First-principles data

monoclinic HfTe₃ (space group P2₁/m), sodium-for-hafnium substitution (Na_Hf), substitution level 1/8; HSE06; D(E) averaged from about 0.4 eV below to about 0.4 eV above EF 0.269 states/eV per atom